Computed values

1. CaAu2HfO4 (P2/m): hybrid DFT (HSE06) calculated band gap 3.07 eV